Calculated properties

Task: estimate the PBEsol result for TiNiP (space group Pnma).
Answer: ρ_calc 6.29 g/cm^3 and total density of states (TDOS) at EF 0.68 per eV per atom

Q: What does r2SCAN+rVV10 give for GaF2 (space group Pmma)?
A: The ρ_calc is 4.23 g/cm^3 and the cohesive energy Ec is 4.06 eV atom⁻¹.

Task: estimate the r2SCAN result for CsCo2TaSe6 (space group C2) (no spin).
Answer: ρ_calc 5.41 g/cm^3 and cohesive energy Ec 4.06 eV atom⁻¹

Q: What does PBEsol give for Ir4BeAl3 (space group Im-3m)?
A: The ρ_calc is 13.99 g/cm^3 and the total density of states (TDOS) at EF is 0.13 per eV per atom.

Q: What does r2SCAN give for RhPtGa2 (space group P21)?
A: The ρ_calc is 12.55 g/cm^3, the energy relative to competing phases is 46 meV atom⁻¹, the cohesive energy Ec is 4.87 eV atom⁻¹ and the total density of states (TDOS) at EF is 0.46 per eV per atom.

Q: What does r2SCAN give for AlPS4 (space group P-42c)?
A: The ρ_calc is 2.35 g/cm^3, the energy relative to competing phases is 29 meV atom⁻¹ and the cohesive energy Ec is 3.80 eV atom⁻¹.

Task: estimate the r2SCAN result for Sc3CBi (space group Pm-3m).
Answer: ρ_calc 6.21 g/cm^3 and total density of states (TDOS) at EF 0.64 per eV per atom

Task: estimate the r2SCAN+rVV10 result for potassium tetrathioantimonate (K3SbS4) (space group Cmc21).
Answer: ρ_calc 2.69 g/cm^3, energy relative to competing phases -42 meV atom⁻¹ and cohesive energy Ec 3.31 eV atom⁻¹

Q: What does r2SCAN+rVV10 give for Cs2Cu2SnTe4 (space group C222)?
A: The ρ_calc is 5.66 g/cm^3, the energy relative to competing phases is 72 meV atom⁻¹ and the cohesive energy Ec is 3.14 eV atom⁻¹.

Task: estimate the r2SCAN result for holmium oxide telluride (Ho2O2Te) (space group I4/mmm).
Answer: ρ_calc 8.68 g/cm^3 and energy relative to competing phases -115 meV atom⁻¹

Task: estimate the r2SCAN result for SrMgGe2O6 (space group C2/c).
Answer: ρ_calc 4.68 g/cm^3, energy relative to competing phases -19 meV atom⁻¹ and cohesive energy Ec 5.29 eV atom⁻¹

Task: estimate the r2SCAN+rVV10 result for Rb2HfS3 (space group Cmcm).
Answer: ρ_calc 4.11 g/cm^3, energy relative to competing phases -74 meV atom⁻¹ and cohesive energy Ec 4.66 eV atom⁻¹